First-principles data

When Ti2Si2MoC5 (space group P3m1) is calculated with r2SCAN meta-GGA, the ΔHf is -0.06 eV atom⁻¹.
When cobalt bromide (CoBr3) (space group C2/m, #12) is calculated with HSE06 hybrid DFT, the calculated energy band gap is 2.26 eV.
We ran GFN1-xTB (tight binding) on titanium oxide (Ti6O) (space group P-31c, #163) (ε_biax = +2% in the (0001) plane) and found that its E_strain is 11.09 meV/atom and its mean biaxial stress (tension positive) is 4.733 GPa.
When SnSiO3 (space group R3m) is calculated with DFT (PBEsol), the crystal density is 6.497 g cm⁻³, the average nearest-neighbor distance is 1.933 Å, the unit-cell parameter a is 5.200 Å and the lattice constant c is 6.377 Å.
When the Hf-Pt-Al compound HfPt2Al (space group Fm-3m, #225) is calculated with HSE06 hybrid DFT, the calculated energy band gap is 0.00 eV.
When Nb5MoCo4 (space group P4/mmm) (on the lattice of Nb5MoRu4) is calculated with DFT (PBEsol) (remark: doubtful: the cell isn't fully relaxed), the total magnetic moment per atom is 0.32 Bohr magnetons per atom.
We ran SevenNet-0+D3(BJ) (machine-learned potential) on TiSrN2O8 (space group C2/c, #15) (remark: without LO-TO splitting) and found that its highest-frequency Γ mode without LO–TO splitting is 1088 1/cm.
When scandium antimonide (ScSb2) (space group P4/nmm, #129) is calculated with r2SCAN meta-GGA, the incompressibility is 70 GPa.
We ran DFT (PBEsol) on Ni3Pt5Si4 (space group C2) and found that its density of states N(E) averaged over approximately EF ± 0.4 eV is 0.376 states/eV per atom, its VRH shear modulus G is 64.10 GPa, its E_VRH is 174.7 GPa, its energy per atom referenced to the I-42m-ordered phase with 75% unlike pairs is 17.79 meV/atom, its ν_VRH is 0.363 and its polycrystalline longitudinal sound velocity is 4.907 km/s.
When lead cadmium tin telluride (Pb3CdSnTe5) (space group R3m, #160) (+1.6% equibiaxial strain in (0001), other strain components zero) is calculated with r2SCAN meta-GGA, the mh* (harmonic average over directions) is 0.214 mₑ, the E_strain is 4.891 meV/atom and the mean biaxial stress (tension positive) is 1.496 GPa.
When 1T-TiSe2 (space group P-3m1, #164) (uniaxial [1-100] strain of -1.5%) is calculated with vdW-DF, the density of states N(E) averaged over approximately EF ± 0.2 eV is 0.284 states/eV per atom, the average vF is 2.923 10⁵ m/s, the E_strain is 1.791 meV/atom and the uniaxial stress σ (positive in tension) is -1.500 GPa.
When Cd3ZnSe4 (space group P-43m) is calculated with DFT (PBEsol) (remark: doubtful), the orientationally averaged electronic relative permittivity εr,∞ is 8.655 and the directionally averaged long-wavelength refractive index is 2.942.
We ran PET-MAD-S 1.6 (machine-learned potential) on Ga6N3As2Sb (space group Cm) and found that its ΔHf is -0.18 eV atom⁻¹.
When cubic NaTaO3 (space group Pm-3m) is calculated with r2SCAN meta-GGA, the incompressibility is 213 GPa.
When the V-Sn compound VSn (space group P213, #198) is calculated with HSE06 hybrid DFT, the average volume per atom is 17.4 A^3/atom.
When Ag2LiPSe4 (space group I-4, #82) (fixed LiAg2SbSe4 cell) is calculated with HSE06 hybrid DFT, the calculated energy band gap is 1.72 eV.